Simulation summary

La3MnAlS7 (space group P6_3), substitutional gallium on the manganese site (Ga_Mn), site fraction 1/4; HSE06 hybrid DFT (remark: not the ground state; doubtful); calculated largest energy gap near the Fermi level: 1.560 eV